Calculated properties

[HSE06] Ti2N2Te [P-3m1]: lowest q = 0 optical phonon frequency ν_opt (minus sign if imaginary) = 64.75 cm⁻¹
[HSE06] tetragonal AgCuBi [I4/mmm]: D(E) averaged from about 0.2 eV below to about 0.2 eV above E_F = 0.360 states/eV per atom